Calculated properties

At the DFT-PBEsol level, YK2BiSeS3 (Pm) shows a total (electronic + ionic) dielectric constant of 20.
According to DFT-PBEsol, scandium vanadate (P2/c, no. 13) (under 3 GPa pressure) has a total (electronic + ionic) dielectric constant of 29.
According to DFT (r2SCAN), CaIn2PbBr6 (R3) has a total (electronic + ionic) dielectric constant of 18.
At the DFT-PBEsol level, SrSiSO₆ (P312, no. 149) shows a total (electronic + ionic) dielectric constant of 10.
At the DFT-PBEsol level, Na2Ga2SSe3 (C2) shows a total (electronic + ionic) dielectric constant of 9.
According to DFT-PBEsol, rubidium hydrosulfide (Cmc2₁, no. 36) (under 3 GPa pressure) has a total (electronic + ionic) dielectric constant of 6.
At the DFT-PBEsol level, orthorhombic lanthanum indate (Pnma, no. 62) (under uniaxial strain of -0.75% in the [100] direction) shows a total (electronic + ionic) dielectric constant of 26. When unstrained LaInO3 (perovskite, Pnma) is measured, the static permittivity is 39.
At the r2SCAN+D3(BJ) level, Mg₂AgAlS₄ (I4̄2m, no. 121) shows a total (electronic + ionic) dielectric constant of 7.
At the DFT (r2SCAN) level, β-Al2TiO5 (Cmcm) shows a total (electronic + ionic) dielectric constant of 14.
At the DFT (r2SCAN) level, Ti₃Si₄C₇ (R3m, no. 160) ((101̄0) plane strained biaxially by -1%) shows a total (electronic + ionic) dielectric constant of 17.
At the DFT (r2SCAN) level, Sc2InAlN4 (Pm) (+2% uniaxial strain along [010], other dimensions held) shows a total (electronic + ionic) dielectric constant of 13.
According to DFT (r2SCAN), Rb₂PdH₆ (Fm3̄m, no. 225) (under uniaxial strain of +1.6% in the [110] direction) has a total (electronic + ionic) dielectric constant of 5.
According to r2SCAN+D3(BJ)-ATM, HfTiSi₂S₈ (I4̄m2, no. 119) (under uniaxial strain of -2.25% in the [100] direction) has a total (electronic + ionic) dielectric constant of 17.
According to DFT-PBEsol, BeAg₂GeS₄ (I4̄2m, no. 121) (remark: doubtful) has a total (electronic + ionic) dielectric constant of 10.
At the r2SCAN+D3(BJ) level, NaSr₂InI₂Br₄ (P1, no. 1) (under 2 GPa pressure) shows a total (electronic + ionic) dielectric constant of 9.
At the DFT-PBEsol level, YAlO₂S (P4mm, no. 99) shows a total (electronic + ionic) dielectric constant of 11.
At the DFT-PBEsol level, CsAcF₄ (P4/mmm, no. 123) (+3% [001] uniaxial strain, lateral dimensions fixed) shows a total (electronic + ionic) dielectric constant of 8.
At the DFT-PBEsol level, BeZn₂SeTe₂ (P3m1, no. 156) (remark: doubtful) shows a total (electronic + ionic) dielectric constant of 10.
At the DFT-PBEsol level, Li₄SrAs₂ (R3̄m, no. 166) shows a total (electronic + ionic) dielectric constant of 17.
According to DFT-PBEsol, Li₂Ag₂TiS₄ (I4̄2m, no. 121) has a total (electronic + ionic) dielectric constant of 8.
At the r2SCAN+D4 level, lithium hydride (R3m, no. 160) (-4.5% biaxial strain parallel to (0001), zero out-of-plane strain) shows a total (electronic + ionic) dielectric constant of 11. Experimentally, unstrained LiH (Fm-3m) has a static permittivity of 12.9 (298 K, lithium-7 isotope).
According to DFT (r2SCAN), Lu3ScC2F4 (Cm) (remark: doubtful) has a total (electronic + ionic) dielectric constant of 23.
According to DFT (r2SCAN), TeSeO6 (R-3) (+1.2% uniaxial strain along [0001]) has a total (electronic + ionic) dielectric constant of 17.
According to DFT-PBEsol, LuYTa₂O₈ (P2, no. 3) (in the LaYTa₂O₈ lattice) has a total (electronic + ionic) dielectric constant of 29.